Calculated properties

r2SCAN+rVV10 predicts that tetragonal RaClF in P4/nmm has an enthalpy of formation of -3.6 eV atom⁻¹.

DFT-r2SCAN gives GdMg2MnH8 in P-3m1 an enthalpy of formation of -0.4 eV atom⁻¹.

DFT-r2SCAN predicts that HfZr2IrAu2Al3 in Amm2 has an enthalpy of formation of -0.8 eV atom⁻¹.

r2SCAN+U gives monoclinic Li3In3CrCl8 in C2/m an enthalpy of formation of -1.4 eV atom⁻¹.

DFT-r2SCAN predicts that Ba3Sr3AuZn2 in Imm2 has an enthalpy of formation of -0.2 eV atom⁻¹.

r2SCAN+U+rVV10 predicts that monoclinic TlFe2Cl6 in C2 has an enthalpy of formation of -1.1 eV atom⁻¹.

r2SCAN+rVV10 gives triclinic C26H30N4S4 in P-1 an enthalpy of formation of -0.1 eV atom⁻¹.

DFT-r2SCAN predicts that trigonal CaLaOsO6 in P312 has an enthalpy of formation of -2.3 eV atom⁻¹.

r2SCAN+U gives monoclinic Rb3Mo10O30 in C2/m an enthalpy of formation of -2.0 eV atom⁻¹.

DFT-r2SCAN gives monoclinic La3Au8Sn3 in C2/m an enthalpy of formation of -0.7 eV atom⁻¹.

DFT-r2SCAN gives monoclinic Sr3RhZn3 in C2/m an enthalpy of formation of -0.3 eV atom⁻¹.

DFT-r2SCAN predicts that Cs4Mg3H10 in Cmce has an enthalpy of formation of -0.3 eV atom⁻¹.

DFT-r2SCAN gives monoclinic SrFe2Ge2 in C2/m an enthalpy of formation of -0.3 eV atom⁻¹.

DFT-r2SCAN gives monoclinic CsLiSO4 an enthalpy of formation of -2.1 eV atom⁻¹.

r2SCAN+U predicts that orthorhombic LiNiMnO4 in Imma has an enthalpy of formation of -1.7 eV atom⁻¹.

DFT-r2SCAN predicts that K2EuTa2O7 in I4/mmm has an enthalpy of formation of -3.0 eV atom⁻¹.